First-principles data

Q: What does CCSD(T)//ωB97X-D3(BJ) give for the gas-phase ion-pair formation e⁻ + RuOF → RuF⁺ + O⁻ + e⁻ (remark: not checked against measurements; some of this molecule's thresholds have a large triples correction; a ground state's spin is unsure)?
A: The thermochemical threshold at 0 K is 12.16 eV.

Q: What does CCSD(T)//ωB97X-D3(BJ) give for the gas-phase dissociative ionization e⁻ + CH2NH2 → CH2=NH⁺ + H + 2 e⁻ (parent molecule: aminomethyl radical) (remark: not checked against measurements)?
A: The thermochemical threshold at 0 K is 11.45 eV.

Q: What does r2SCAN-D4//ωB97X-D3(BJ) give for the gas-phase dissociative electron attachment e⁻ + BCl2(NMe3) → BCl(NMe3) + Cl⁻ (remark: not checked against measurements)?
A: The thermochemical threshold at 0 K is 1.11 eV.

Task: estimate the B2GP-PLYP-D3(BJ)//ωB97X-D3(BJ) result for the gas-phase dissociative ionization e⁻ + GaMe(NH2) → Ga(NH2) + CH3⁺ + 2 e⁻ (remark: not checked against measurements).
Answer: thermochemical threshold at 0 K 10.86 eV

Task: estimate the ωB97M-V//ωB97X-D3(BJ) result for the gas-phase dissociative ionization e⁻ + tBuCHO → (CH3)2CCHO⁺ + CH3 + 2 e⁻ (parent molecule: 2,2-dimethylpropanal).
Answer: thermochemical threshold at 0 K 11.30 eV

Task: estimate the ωB97M-V//ωB97X-D3(BJ) result for the gas-phase dissociative ionization e⁻ + BH2(NHMe) → BH(NHMe) + H⁺ + 2 e⁻ (remark: not checked against measurements).
Answer: thermochemical threshold at 0 K 18.02 eV

Q: What does PBE0-D3(BJ)//ωB97X-D3(BJ) give for the gas-phase ion-pair formation e⁻ + acac → CH3C(O)CHCO⁻ + CH3⁺ + e⁻ (parent molecule: the neutral radical of the acetylacetonato ligand) (remark: not checked against measurements)?
A: The thermochemical threshold at 0 K is 10.45 eV.

Task: estimate the PBE0-D3(BJ)//ωB97X-D3(BJ) result for the gas-phase dissociative ionization e⁻ + Cu(acac)(CO) → Cu(acac) + CO⁺ + 2 e⁻ (acac: acetylacetonato) (remark: not checked against measurements).
Answer: thermochemical threshold at 0 K 15.62 eV

Q: What does ωB97M-V//ωB97X-D3(BJ) give for the gas-phase ion-pair formation e⁻ + AlMe2(OAc) → AlMe2⁺ + OAc⁻ + e⁻ (remark: not checked against measurements)?
A: The thermochemical threshold at 0 K is 8.92 eV.

Q: What does CCSD(T)//ωB97X-D3(BJ) give for the formation of the WF2Cl2⁺/F⁻ ion pair in electron collisions with free WF3Cl2 molecules (remark: not checked against measurements)?
A: The thermochemical threshold at 0 K is 9.68 eV.

Q: What does PBE0-D3(BJ)//ωB97X-D3(BJ) give for the formation of the CoF3⁺/F⁻ ion pair in electron collisions with free CoF4 molecules (remark: not checked against measurements; a ground state's spin is unsure)?
A: The thermochemical threshold at 0 K is 11.53 eV.

Q: What does B2GP-PLYP-D3(BJ)//ωB97X-D3(BJ) give for the gas-phase ion-pair formation e⁻ + CFBr2 → CFBr⁺ + Br⁻ + e⁻ (remark: not checked against measurements)?
A: The thermochemical threshold at 0 K is 8.44 eV.

Task: estimate the r2SCAN-D4//ωB97X-D3(BJ) result for the dissociative (e,2e) reaction of gas-phase ZrH2F leading to neutral ZrH2 and the F⁺ ion (remark: not checked against measurements).
Answer: thermochemical threshold at 0 K 24.38 eV

Q: What does B2GP-PLYP-D3(BJ)//ωB97X-D3(BJ) give for the gas-phase dissociative ionization e⁻ + MoCpH(CO)2 → MoCp(CO)2 + H⁺ + 2 e⁻ (remark: not checked against measurements; a ground state's spin is unsure)?
A: The thermochemical threshold at 0 K is 16.24 eV.

Q: What does B2GP-PLYP-D3(BJ)//ωB97X-D3(BJ) give for the gas-phase dissociative electron attachment e⁻ + GeHBr → GeH + Br⁻ (remark: not checked against measurements)?
A: The thermochemical threshold at 0 K is 0.22 eV.

Task: estimate the B2GP-PLYP-D3(BJ)//ωB97X-D3(BJ) result for the PF3⁺ + Co(PF3)2 + 2e⁻ fragmentation channel of gas-phase Co(PF3)3 under electron impact (remark: not checked against measurements; the double hybrid and the other functionals disagree; spin-contaminated; an electronic state is unsure).
Answer: thermochemical threshold at 0 K 14.08 eV

Q: What does CCSD(T)//ωB97X-D3(BJ) give for the gas-phase dissociative ionization e⁻ + SOBr2 → SOBr⁺ + Br + 2 e⁻ (remark: not checked against measurements)?
A: The thermochemical threshold at 0 K is 10.88 eV.

Q: What does CCSD(T)//ωB97X-D3(BJ) give for the gas-phase dissociative ionization e⁻ + GeMe(NMe2) → Ge(NMe2) + CH3⁺ + 2 e⁻ (remark: not checked against measurements)?
A: The thermochemical threshold at 0 K is 12.53 eV.

Q: What does ωB97M-V//ωB97X-D3(BJ) give for the gas-phase dissociative electron attachment e⁻ + ZnMe(OCH2CF3) → Zn(OCH2CF3)⁻ + CH3 (remark: not checked against measurements)?
A: The thermochemical threshold at 0 K is 1.17 eV.

Q: What does ωB97M-V//ωB97X-D3(BJ) give for the gas-phase dissociative electron attachment e⁻ + GeMe3(NHMe) → GeMe3⁻ + NHMe (remark: not checked against measurements)?
A: The thermochemical threshold at 0 K is 2.26 eV.

Task: estimate the r2SCAN-D4//ωB97X-D3(BJ) result for the gas-phase electron-impact dissociative ionization e + TiCl(NH2)3 → Ti(NH2)3⁺ + Cl + 2e (remark: not checked against measurements).
Answer: thermochemical threshold at 0 K 10.91 eV

Task: estimate the ωB97M-V//ωB97X-D3(BJ) result for the gas-phase reaction e + SnH2(NH2) → SnH2⁺ + NH2 + 2e (dissociative ionization, cation as a weakly bound fragment complex) (remark: not checked against measurements).
Answer: thermochemical threshold at 0 K 9.80 eV

Q: What does ωB97M-V//ωB97X-D3(BJ) give for the gas-phase dissociative ionization e⁻ + ScF3 → ScF2⁺ + F + 2 e⁻ (remark: not checked against measurements)?
A: The thermochemical threshold at 0 K is 13.75 eV.

Task: estimate the PBE0-D3(BJ)//ωB97X-D3(BJ) result for the gas-phase dissociative ionization e⁻ + ZnMe(tBu) → ZnMe⁺ + tBu + 2 e⁻ (remark: not checked against measurements).
Answer: thermochemical threshold at 0 K 9.67 eV

Q: What does B2GP-PLYP-D3(BJ)//ωB97X-D3(BJ) give for the gas-phase dissociative electron attachment e⁻ + SeMe(NHMe) → SeMe⁻ + NHMe (remark: not checked against measurements)?
A: The thermochemical threshold at 0 K is 0.53 eV.

Q: What does CCSD(T)//ωB97X-D3(BJ) give for the gas-phase dissociative electron attachment e⁻ + SiMe(NH2)3 → Si(NH2)3 + CH3⁻ (remark: not checked against measurements)?
A: The thermochemical threshold at 0 K is 3.98 eV.

Q: What does B2GP-PLYP-D3(BJ)//ωB97X-D3(BJ) give for the gas-phase DEA reaction CI4 + e⁻ → CI3 + I⁻ (remark: not checked against measurements)?
A: The thermochemical threshold at 0 K is -1.25 eV.

Q: What does B2GP-PLYP-D3(BJ)//ωB97X-D3(BJ) give for dissociative electron capture by PtH to give Pt + H⁻ in the gas phase (remark: not checked against measurements; a ground state's spin is unsure)?
A: The thermochemical threshold at 0 K is 2.87 eV.

Q: What does ωB97M-V//ωB97X-D3(BJ) give for the gas-phase electron-impact dissociative ionization e + CoF2 → CoF⁺ + F + 2e (remark: not checked against measurements)?
A: The thermochemical threshold at 0 K is 13.96 eV.

Q: What does B2GP-PLYP-D3(BJ)//ωB97X-D3(BJ) give for the gas-phase dissociative ionization e⁻ + SeCl(NMe2) → Se(NMe2)⁺ + Cl + 2 e⁻ (remark: not checked against measurements)?
A: The thermochemical threshold at 0 K is 10.13 eV.

Task: estimate the r2SCAN-D4//ωB97X-D3(BJ) result for the gas-phase dissociative ionization e⁻ + NbF4Cl → NbF4 + Cl⁺ + 2 e⁻ (remark: not checked against measurements).
Answer: thermochemical threshold at 0 K 16.89 eV

Task: estimate the CCSD(T)//ωB97X-D3(BJ) result for the gas-phase dissociative ionization e⁻ + ZnCl(OEt) → ZnCl + OEt⁺ (rearranged) + 2 e⁻ (remark: not checked against measurements).
Answer: thermochemical threshold at 0 K 10.06 eV